Computed values

Calculations on Ti3InN (Pm-3m) (+1% biaxial strain in the (001) plane) with vdW-DF3-opt1 (remark: without LO-TO splitting) yield a highest-frequency Γ mode without LO–TO splitting of 626 1/cm. With r2SCAN-L, we obtain for Nb2Ta4C3 (#156) a mean density of states in a window of roughly ±0.2 eV centred on EF of 0.259 states/eV per atom. With MACE-MPA-0 (machine-learned potential), we obtain for A15 iron (remark: without LO-TO splitting) a highest-frequency Γ mode without LO–TO splitting of 257 1/cm. With r2SCAN+D3(BJ), we obtain for SnHgAg2S2TeSe (#8) a mixing energy relative to Ag2HgSnS2Se2 and Ag2HgSnS2Te2 in the Fmm2 structure of -1.494 meV atom⁻¹. With PET-OMAD-S (machine-learned potential), we obtain for W3Ti (#225) a ΔHf of -0.06 eV per atom. Calculations on Bi2Ag3K3 (#166) with MACE-MPA-0 (machine-learned potential) yield a lowest ω_opt(Γ) (< 0 if imaginary) of 48.05 1/cm. Calculations on ZrPdNiGe (F-43m) with DFT-PBEsol (remark: doubtful: the cell is unstable against strain in DFT) yield a single-crystal elastic constant C11 of 155.7 GPa, a single-crystal elastic constant C12 of 177.9 GPa and a single-crystal elastic constant C44 of -31.34 GPa. Calculations on SnPb2S2Te (#164) (uniaxial strain ε = -1.2% along [0001]) with DFT-PBEsol yield an E_strained − E_unstrained of 0.594 meV atom⁻¹ and a uniaxial tensile stress (negative in compression) of -0.541 GPa. Calculations on ZnCu2SiS2Te2 (#5) ((001) in-plane biaxial strain of -1.5%) with DFT-HSE06 (remark: without LO-TO splitting) yield a highest-frequency Γ mode without LO–TO splitting of 491 1/cm. Calculations on Ru2SrGeAs (#107) with GAM yield a mean atomic volume of 19.6 A^3/atom. Calculations on AlGa3PAsSb2 (Pm) with r2SCAN+D4 yield an effective mass of electrons of 0.14 m_e. In experiments on Li2ZnGeSe4 (Pc), the band gap is 1.86 eV (monoclinic). Calculations on Li2ZnGeSe4 (Pc) with r2SCAN50 yield a theoretical electronic band gap of 5.21 eV.